First-principles data

r²SCAN gives monoclinic Zn3PdAg (No. 15) (P = 2.5 GPa) a maximum first-shell bond length around zinc of 3.012 angstrom and a dilatation ΔV/V of -1.974 %.

HSE06 gives monoclinic ordered Cd0.4Zn0.6O (No. 8) (+1.2% axial strain in the [100] direction) a maximum first-shell bond length around zinc of 2.005 angstrom and an avg. transverse strain ε_T of -0.420 %.

HSE06 predicts that orthorhombic Zn2Cd3SSe4 (No. 44) has a maximum first-shell bond length around zinc of 2.503 angstrom.

r2SCAN+D3(BJ) gives ZnN6 (P21/c) (+1% biaxial strain in the (100) plane) a maximum first-shell bond length around zinc of 2.034 angstrom.

r²SCAN gives MgZnO2 (Cmmm) (at 4.5 GPa) a maximum first-shell bond length around zinc of 1.993 angstrom and a dilatation ΔV/V of -3.324 %.

r²SCAN predicts that monoclinic RbLiZnS2 (No. 15) ((100) in-plane biaxial strain of +4.5%) has a maximum first-shell bond length around zinc of 2.395 angstrom and a strain perpendicular to the (100) plane of -4.639 %.

r²SCAN gives Cu2ZnSnSe3Te (Cm) (+2.4% biaxial strain in the (001) plane) a maximum first-shell bond length around zinc of 2.658 angstrom and a strain perpendicular to the (001) plane of -2.950 %.

r²SCAN gives orthorhombic SnZn4Se5 (No. 44) ((001) in-plane biaxial strain of -0.5%) a maximum first-shell bond length around zinc of 2.579 angstrom and a strain perpendicular to the (001) plane of 0.701 %.

r²SCAN gives monoclinic Hf2Pt2ZnHg (No. 12) ((001) in-plane biaxial strain of -0.8%) a maximum first-shell bond length around zinc of 3.206 angstrom and a strain perpendicular to the (001) plane of 0.795 %.

r²SCAN predicts that monoclinic Cu2ZnCdV2O8 (No. 12) ((001) in-plane biaxial strain of +1.5%) has a maximum first-shell bond length around zinc of 2.128 angstrom and a strain perpendicular to the (001) plane of -1.155 %.

r²SCAN predicts that Mg2ZnO3 (Immm) has a maximum first-shell bond length around zinc of 2.141 angstrom.

r²SCAN predicts that orthorhombic Ag4Zn2InGa (No. 65) has a maximum first-shell bond length around zinc of 2.959 angstrom.

r²SCAN predicts that monoclinic SrZn2F6 (No. 12) ((001) in-plane biaxial strain of -1.2%) has a maximum first-shell bond length around zinc of 2.126 angstrom and a strain perpendicular to the (001) plane of 1.268 %.

HSE06+D3 gives monoclinic ZnAsS3 (No. 12) ((001) in-plane biaxial strain of +1%) a maximum first-shell bond length around zinc of 2.596 angstrom and a strain perpendicular to the (001) plane of -0.411 %.

r²SCAN predicts that orthorhombic BaZnO2 (barium zinc oxide) (No. 63) has a maximum first-shell bond length around zinc of 2.008 angstrom.

r²SCAN gives RhPt2Zn (Cmmm) (-4.5% biaxial strain in the (001) plane) a maximum first-shell bond length around zinc of 2.906 angstrom and a strain perpendicular to the (001) plane of 5.976 %.

r²SCAN gives Zn3CdSSe2Te (P1) a maximum first-shell bond length around zinc of 2.617 angstrom.

r²SCAN predicts that monoclinic MgZnHg4Se4Te2 (No. 8) (P = 2 GPa) has a maximum first-shell bond length around zinc of 2.602 angstrom and a dilatation ΔV/V of -3.755 %.

r²SCAN gives monoclinic Sr5CaAg4Zn2 (No. 12) (P = 4 GPa) a maximum first-shell bond length around zinc of 3.235 angstrom and a dilatation ΔV/V of -9.800 %.

r²SCAN predicts that orthorhombic LaPd4Zn (No. 65) ((100) in-plane biaxial strain of -4.5%) has a maximum first-shell bond length around zinc of 2.552 angstrom and a strain perpendicular to the (100) plane of 5.622 %.

r²SCAN predicts that orthorhombic Y2RuNiZn (No. 44) ((001) in-plane biaxial strain of -2%) has a maximum first-shell bond length around zinc of 2.599 angstrom and a strain perpendicular to the (001) plane of 1.936 %.

HSE06 predicts that monoclinic Zn5S2SeTe2 (No. 8) ((001) in-plane biaxial strain of +1%) has a maximum first-shell bond length around zinc of 2.674 angstrom and a strain perpendicular to the (001) plane of -0.931 %.

r²SCAN predicts that orthorhombic Y6Zn3AlGa2 (No. 71) (+1.2% axial strain in the [001] direction) has a maximum first-shell bond length around zinc of 3.652 angstrom and an avg. transverse strain ε_T of -0.254 %.

HSE06 gives orthorhombic Cu2ZnSiS2Se2 (No. 42) ((001) in-plane biaxial strain of -2%) a maximum first-shell bond length around zinc of 2.442 angstrom and a strain perpendicular to the (001) plane of 2.316 %.

HSE06 gives orthorhombic SrZnO2 (strontium zincate) (No. 62) (P = 4 GPa) a maximum first-shell bond length around zinc of 2.034 angstrom and a dilatation ΔV/V of -3.765 %.

r²SCAN predicts that monoclinic PdAuZn (No. 8) ((001) in-plane biaxial strain of -2.25%) has a maximum first-shell bond length around zinc of 3.075 angstrom and a strain perpendicular to the (001) plane of 2.950 %.

PBEsol predicts that ZnV2O6 (C2) (+3.6% shear strain between [010] and [001]) (remark: doubtful) has a maximum first-shell bond length around zinc of 1.957 angstrom.

r²SCAN predicts that orthorhombic LaZnAl (No. 44) ((001) in-plane biaxial strain of +1%) has a maximum first-shell bond length around zinc of 2.957 angstrom and a strain perpendicular to the (001) plane of -0.889 %.

r²SCAN predicts that monoclinic Zn3PI3 (No. 6) (-2.4% axial strain in the [100] direction) has a maximum first-shell bond length around zinc of 2.311 angstrom and an avg. transverse strain ε_T of 0.452 %.

r²SCAN gives orthorhombic ordered Mg0.6Zn0.4O (No. 71) (P = 4 GPa) a maximum first-shell bond length around zinc of 2.136 angstrom and a dilatation ΔV/V of -2.106 %.